r²SCAN predicts that Cd2OS (Cmc21) (remark: signs depend on the cell's orientation) has an e15 coefficient of 0.36 C/m2, an e24 coefficient of 0.42 C/m2, an e31 coefficient of 0.25 C/m2, an e32 coefficient of 0.33 C/m2 and an e33 coefficient of -1.40 C/m2.